First-principles data

Q: What does rVV10 give for AgC2SeSO6F6 (No. 1)?
A: The density of states within about 0.4 eV of the Fermi level is 0.159 states/eV per atom, the shear modulus (Hill average) is 6.08 GPa, the Young's modulus (Hill average) is 16.01 GPa, the highest zone-centre vibration of the computed cell is 1176 cm⁻¹, the energy of mixing from AgC2S2O6F6 and AgC2Se2O6F6 in the P-1 structure is -0.595 meV/atom and the Poisson's ratio (Hill average) is 0.316.

Q: What does DFT-LDA give for MgSn5S4Te2 (No. 156) (in the Cd5MgS4Te2 lattice)?
A: The density of states within about 0.4 eV of the Fermi level is 0.352 states/eV per atom.

Q: What does DFT (PBEsol) give for Co2YP2 (No. 69)?
A: The density of states within about 0.4 eV of the Fermi level is 0.563 states/eV per atom, the spin polarisation near the Fermi level is -0.98 % and the largest spin moment on one atom is 0.596 μB.

Task: estimate the DFT (PBEsol) result for Al3Hf6C2N (No. 12).
Answer: density of states within about 0.4 eV of the Fermi level 0.320 states/eV per atom, shear modulus (Hill average) 86.25 GPa, Young's modulus (Hill average) 215.7 GPa, highest zone-centre vibration of the computed cell 645.6 cm⁻¹, energy of mixing from Hf2AlN and Hf2AlC in the R-3m structure -15.73 meV/atom and Poisson's ratio (Hill average) 0.251

Q: What does HSE12s give for Ca4Cu3AuGa2 (Cm)?
A: The density of states within about 0.4 eV of the Fermi level is 0.380 states/eV per atom and the energy of mixing from Ca2Cu2Ga and Ca2Au2Ga in the Immm structure is -10.41 meV/atom.

Task: estimate the optB86b-vdW result for SnNi5 (No. 65).
Answer: density of states within about 0.4 eV of the Fermi level 1.362 states/eV per atom, spin polarisation near the Fermi level -16.03 % and largest spin moment on one atom 0.177 μB

Task: estimate the r2SCAN meta-GGA result for Bi2Sc3Se (No. 12).
Answer: density of states within about 0.4 eV of the Fermi level 0.442 states/eV per atom

Experiment gives Pt3V (phase not stated) an ordered moment of 1 μB (for V, 1.7 K, atomically ordered).
Task: estimate the TM result for Pt3V (No. 69).
Answer: density of states within about 0.4 eV of the Fermi level 0.900 states/eV per atom, spin polarisation near the Fermi level 26.56 % and largest spin moment on one atom 0.741 μB

Task: estimate the MS-B86bl result for Pd9Al2Cd (P-3m1) (on the lattice of Pd9CdIn2).
Answer: density of states within about 0.4 eV of the Fermi level 0.838 states/eV per atom

Q: What does HSE12 give for WNb2TaO6 (No. 146)?
A: The density of states within about 0.4 eV of the Fermi level is 0.378 states/eV per atom.

Task: estimate the DFT-LDA result for Zn4AuAg5 (No. 5).
Answer: density of states within about 0.4 eV of the Fermi level 0.254 states/eV per atom

Q: What does DFT-LDA give for Ga3NSb2 (No. 22)?
A: The density of states within about 0.4 eV of the Fermi level is 0.262 states/eV per atom.

Task: estimate the HSE06 hybrid DFT result for InZn2Zr3 (No. 123).
Answer: density of states within about 0.4 eV of the Fermi level 0.660 states/eV per atom

Q: What does DFT (PBEsol) give for copper(II) sulfide (No. 186) (+2.4% (0001) biaxial strain)?
A: The density of states within about 0.4 eV of the Fermi level is 0.785 states/eV per atom, the energy relative to the unstrained cell is 7.468 meV/atom and the mean in-plane stress, positive in tension is 2.869 GPa.

Task: estimate the PBEsol+SOC result for D022 titanium trialuminide.
Answer: density of states within about 0.4 eV of the Fermi level 0.462 states/eV per atom

Q: What does DFT (PBEsol) give for Ru2Nb3Ta3 (No. 107)?
A: The density of states within about 0.4 eV of the Fermi level is 0.639 states/eV per atom, the highest zone-centre vibration of the computed cell is 239.9 cm⁻¹ and the energy of mixing from Ta3Ru and Nb3Ru in the P4/mmm structure is 10.24 meV/atom.

Task: estimate the PBEsol+SOC result for NiIr5 (No. 123).
Answer: density of states within about 0.4 eV of the Fermi level 1.122 states/eV per atom

Q: What does r2SCAN meta-GGA give for PbTi8Ge3 (No. 44)?
A: The density of states within about 0.4 eV of the Fermi level is 0.741 states/eV per atom and the energy of mixing from Ti2Ge and Ti2Pb in the P63/mmc structure is 23.99 meV/atom.

Task: estimate the HISS result for Ga2PN (No. 123).
Answer: density of states within about 0.4 eV of the Fermi level 0.243 states/eV per atom and highest zone-centre vibration of the computed cell 417.0 cm⁻¹

Task: estimate the DFT (PBEsol) result for ZrScRu2Co4C2 (I4/mmm).
Answer: density of states within about 0.4 eV of the Fermi level 0.535 states/eV per atom, spin polarisation near the Fermi level -16.38 %, shear modulus (Hill average) 120.8 GPa, Young's modulus (Hill average) 312.3 GPa, highest zone-centre vibration of the computed cell 792.6 cm⁻¹ and largest spin moment on one atom 0.271 μB

Task: estimate the AM05 result for Pd4PtNiMg6 (No. 139) (+0.8% strain applied along the [001] axis).
Answer: density of states within about 0.4 eV of the Fermi level 0.310 states/eV per atom

Q: What does r2SCAN meta-GGA give for PdCuZn2 (Pmmn)?
A: The density of states within about 0.4 eV of the Fermi level is 0.297 states/eV per atom.

Q: What does BLYP give for CuMnCa3O5 (No. 44)?
A: The density of states within about 0.4 eV of the Fermi level is 0.173 states/eV per atom, the spin polarisation near the Fermi level is -31.01 % and the largest spin moment on one atom is 3.127 μB.

Task: estimate the r2SCAN meta-GGA result for Ga3N2As (No. 156) (+1% (10-10) biaxial strain).
Answer: density of states within about 0.4 eV of the Fermi level 0.086 states/eV per atom, energy relative to the unstrained cell 2.348 meV/atom and mean in-plane stress, positive in tension 2.414 GPa

Q: What does r2SCAN+SOC give for Ti2TaAl3 (P2/m)?
A: The density of states within about 0.4 eV of the Fermi level is 0.640 states/eV per atom.

Q: What does DFT (PBEsol) give for Ga4Ag4ScZr3 (No. 12)?
A: The density of states within about 0.4 eV of the Fermi level is 0.662 states/eV per atom, the shear modulus (Hill average) is 55.20 GPa, the Young's modulus (Hill average) is 142.3 GPa, the highest zone-centre vibration of the computed cell is 241.1 cm⁻¹, the energy of mixing from ScAgGa and ZrAgGa in the P63/mmc structure is -1.933 meV/atom and the Poisson's ratio (Hill average) is 0.289.

Q: What does DFT (PBEsol) give for Ir2TiHf (No. 74)?
A: The density of states within about 0.4 eV of the Fermi level is 0.710 states/eV per atom, the shear modulus (Hill average) is 65.25 GPa, the Young's modulus (Hill average) is 178.4 GPa, the highest zone-centre vibration of the computed cell is 260.2 cm⁻¹, the energy of mixing from TiIr and HfIr in the Cmmm structure is 22.83 meV/atom and the Poisson's ratio (Hill average) is 0.367.

Q: What does AM05 give for CsCl-type LiAu (Pm-3m) (1 + 1 superlattice)?
A: The density of states within about 0.4 eV of the Fermi level is 0.243 states/eV per atom.

Task: estimate the HSE06 hybrid DFT result for AgCuCa10 (No. 139).
Answer: density of states within about 0.4 eV of the Fermi level 0.818 states/eV per atom

Task: estimate the BEEF-vdW result for Ti4SnGeAs2Te4 (I-42m) (at 1.5 GPa).
Answer: density of states within about 0.4 eV of the Fermi level 0.599 states/eV per atom

Q: What does DFT (PBEsol) give for LaCd (R-3m)?
A: The density of states within about 0.4 eV of the Fermi level is 1.076 states/eV per atom, the shear modulus (Hill average) is 18.81 GPa, the Young's modulus (Hill average) is 50.18 GPa, the elastic constant C11 is 89.35 GPa, the elastic constant C12 is 35.98 GPa and the elastic constant C13 is 26.09 GPa.

Task: estimate the rev-vdW-DF2 result for CuSrSb (No. 194).
Answer: density of states within about 0.4 eV of the Fermi level 0.236 states/eV per atom